DFT results

| Compound | Symmetry | System | Theory | Result | measured |
|---|---|---|---|---|---|
| tetragonal SrGa3Ge (strontium gallium germanide) | I4mm, no. 107 | - | r2SCAN meta-GGA | formation energy from the elements -0.41 eV atom⁻¹ | - |
| NaTiO(BO3) | Pnma | - | r2SCAN meta-GGA | volume per atom 11.1 Å³ per atom | - |
| chalcopyrite MgSiN2 | I-42d, no. 122 | - | DD-r²SCANH | calculated VBM–CBM gap 5.78 eV | MgSiN2 (Pna21): band gap 5.6 eV (X-ray emission and absorption) |
| tetragonal Zr4RhAs (zirconium rhodium arsenide) | I422, no. 97 | - | DFT (PBEsol) | ωln 13.9 meV; λL (clean limit) 87 nm; coherence length ξ of the defect-free superconductor 175 nm; relative spread of the superconducting gap Δk across the Fermi surface 32 %; electron–phonon coupling constant times mean square phonon energy 133 meV² | - |
| tetragonal Pd5SbAs | P4/mmm, no. 123 | - | r2SCAN meta-GGA | net spin moment 0.00 μB/atom | - |
| Na2LiSn3 | I41/amd | - | r2SCAN meta-GGA | ρel-ph (T = 300 K, lowest-resistivity direction) 38.36 uOhm cm | - |
| trigonal Pb3MgNb2O9 (lead magnesium niobium oxide) | P-3m1, no. 164 | - | r2SCAN meta-GGA | net spin moment 0.00 μB/atom | - |
| cubic Rb2TlAsF6 | Fm-3m, no. 225 | - | the Bethe-Salpeter equation (on r²SCAN's bands) | total oscillator strength f_tot of the first bright exciton 2.43 per nm³; BSE binding energy of the lowest singlet exciton 0.419 eV; E(first bright exciton) − E(S1) 0.000 meV | - |
| hexagonal intermetallic KTi3Bi5 | P6/mmm, no. 191 | - | r2SCAN meta-GGA | density 7.53 g/cm³; E_hull (compound itself excluded from the hull) -24 meV/atom; cohesive energy Ec 3.25 eV atom⁻¹; N(EF) 0.57 per eV per atom | - |
| monoclinic YTh2TaO8 (yttrium thorium tantalum oxide) | P2/c, no. 13 | - | r2SCAN meta-GGA | average electron effective mass 3.81 mₑ | - |
| TiNi2Zn2 | I4/mmm | - | DFT (PBE) | formation energy from the elements -0.33 eV atom⁻¹ | - |
| Ga6Ge2SiS3 | Pna21 | - | r2SCAN meta-GGA | formation energy from the elements -0.35 eV atom⁻¹ | - |
| NiAs-type CuSn | - | - | r2SCAN meta-GGA | formation energy from the elements 0.01 eV atom⁻¹ | - |
| GaGe2Te | R3m | temperature: 300, doping: 20 | r²SCAN's bands with HSE06's correction to the gap (without spin-orbit coupling) | calculated bandgap used in the calculation (negative if the bands overlap) 0.85 eV | - |
| trigonal HgCd2Br6 (mercury cadmium bromide) | P-31m, no. 162 | - | r²SCAN+rVV10 | formation energy from the elements -0.87 eV atom⁻¹ | - |
| rhombohedral LiCuS (lithium copper sulfide) | R-3m, no. 166 | - | HSE06 hybrid DFT | calculated smallest valence-to-conduction band separation at the same k-point 1.13 eV; density 3.88 g/cm³ | - |
| rhombohedral CsLuO2 (cesium lutetium oxide) | R3m, no. 160 | - | r2SCAN meta-GGA | high-frequency dielectric constant ε∞ 3.93; lowest zone-center optical phonon frequency 47 cm⁻¹; max. Gamma-point phonon frequency (incl. LO/TO splitting) 485 cm⁻¹; mean infrared-active phonon frequency 174 cm⁻¹; ε_ionic 13.1 | - |
| defect chalcopyrite HgAl2Se4 | - | - | r2SCAN meta-GGA | high-frequency dielectric constant ε∞ 6.37; lowest zone-center optical phonon frequency 50 cm⁻¹; max. Gamma-point phonon frequency (incl. LO/TO splitting) 392 cm⁻¹; Pekar factor 1/ε∞ − 1/ε_0 0.0658 | - |
| monoclinic XeICl | P2_1/c, no. 14 | - | r²SCAN+rVV10 | main component Vzz of the iodine EFG tensor 186.01 10²¹ V/m²; ηQ(I) 0.07; highest ¹²⁷I NQR frequency 927.3 MHz | - |
| orthorhombic LiSi2P3 | Imm2, no. 44 | - | PBEsol, quasi-harmonic to first order | PBEsol coefficient of linear thermal expansion (CLTE) at 300 K, averaged over the three axes 4.4 10⁻⁶/K; average linear thermal expansion coefficient from 300 to 1000 K calculated with PBEsol 6.0 10⁻⁶/K; mode-averaged Grüneisen parameter at 300 K calculated with the PBEsol functional 0.49 | - |
| PbTa2O6 | P4/m | - | HSE06 hybrid DFT | volume per atom 14.0 Å³ per atom | - |
| monoclinic BiHg2BeF7 (bismuth mercury beryllium fluoride) | Pc, no. 7 | - | HSE06 hybrid DFT | volume per atom 17.3 Å³ per atom | - |
| rhombohedral BaMgTe2 (barium magnesium telluride) | R-3m, no. 166 | - | r²SCAN+rVV10 | volume per atom 33.9 Å³ per atom | - |
| Li2CdZnP2 | P-4m2 | - | r2SCAN meta-GGA | formation energy from the elements -0.60 eV atom⁻¹ | - |